crystal & method & remark & d(Ir-Cl) to the leaving ligand in the reactant [Å] & Σ(Wiberg-Mayer bond orders) to the leaving ligand & relaxed force constant of the bond that breaks [N/m] & Bader charge of the leaving ligand in the reactant [e] & bond snapping energy (electronic, unrelaxed fragments) [kJ mol⁻¹] \\
\hline
gas-phase reaction IrCl2 → IrCl + Cl & PBE0-D3(BJ) & spin-orbit coupling is treated only roughly & 2.175 & 0.91 & 308 & -0.39 & 415 \\